Calculated properties

PET-OMat-S (machine-learned potential) gives Zn₂SeTe (space group R3m) an elastic constant C44 of 20.55 GPa, a Poisson's ratio (Hill average) of 0.289, a longitudinal speed of sound in a polycrystal of 3.872 km/s, a transverse speed of sound in a polycrystal of 2.108 km/s and an elastic Debye temperature of 234.6 K. PET-OMat-S (machine-learned potential) predicts that TaTiCoIn (space group P4mm) has an elastic constant C44 of 63.81 GPa, a Poisson's ratio (Hill average) of 0.309, a longitudinal speed of sound in a polycrystal of 4.559 km/s, a transverse speed of sound in a polycrystal of 2.397 km/s and an elastic Debye temperature of 313.1 K.